First-principles data

- 4H-SiC (P63mc), As on Si's site, 4H polytype, quasi-cubic (k) Si site, charge +1, no free-carrier scattering, 1e20 defects/cm³: r²SCAN + T-matrix and Boltzmann transport (remark: this method missed its lab check on dopants that give free carriers; the defect's scattering is probably a little low) mode-averaged phonon-defect scattering rate at ν = 2 THz 0.23 ns⁻¹, mode-averaged phonon-defect scattering rate at ν = 3 THz 1.4 ns⁻¹, mode-averaged phonon-defect scattering rate at ν = 4 THz 6.1 ns⁻¹, mode-averaged phonon-defect scattering rate at ν = 6 THz 100 ns⁻¹, mode-averaged phonon-defect scattering rate at ν = 8 THz 120 ns⁻¹, mode-averaged phonon-defect scattering rate at ν = 12 THz 51 ns⁻¹
- a free-standing (211) film of 5 cation layers cut from antipolar orthorhombic (Pbca) Hf0.5Zr0.5O2, indexed on a 10.0 × 5.2 × 5.1 Å cell, Hf and Zr in alternate planes, with 4 H2O taken up on each face per 90 Å² cell: one-shot HSE06 on r²SCAN+rVV10 orbitals and geometries (remark: this method missed its lab check; sensitive to the arrangement of H; the k-mesh can miss a band edge) ionisation energy I from bulk E_v at the face with higher E_vac 7.55 eV, bulk-referenced ionization potential on the side with the lower vacuum level 7.19 eV